DFT results

α-quartz SiO$_{2}$(0001) (9.7 geminal silanols nm⁻²), band of the Si-O stretch of OH bonded to Hf and Si (one mode per cell) at the reacting site after the step O-H* + HfCl4 → O-HfCl3* + HCl, 1.4 nm² supercell / r2SCAN+rVV10 (remark: such values missed their lab check in r2SCAN+rVV10; the product may have lower forms; less sure, as it couples to atoms that were held) / harmonic vibrational frequency: 822 cm^-1 / harmonic frequency with H replaced by D: 812 cm^-1